Calculated properties

monoclinic zirconium(IV) oxide, Si_Zr-La_Zr complex, charge 0, spin 1/2, about C1 symmetry, nucleus: Zr with 7 O at 2.08 to 2.27 Å, 2.27 Å from the atom with the most spin; PBEsol on HSE06 geometries (remark: a lower, rearranged state exists; the isotropic part is numerically unsure by about 3 MHz; the isotropic part lacks core polarization); isotropic component of the ⁹¹Zr hyperfine tensor: 8.28 MHz
HfZrO4 [Pc], Al on Zr's site next to W on Hf's site, polar orthorhombic phase, Hf and Zr in alternate (001) planes, charge -3, spin 1, about C1 symmetry, nucleus: Zr with 7 O at 2.06 to 2.45 Å and 1 W at 2.77 Å, 2.77 Å from the atom with the most spin; PBEsol on HSE06 geometries (remark: hardly checked against measurements for such a metal; the isotropic part is numerically unsure by about 3 MHz; the isotropic part lacks core polarization); isotropic component of the ⁹¹Zr hyperfine tensor: 4.53 MHz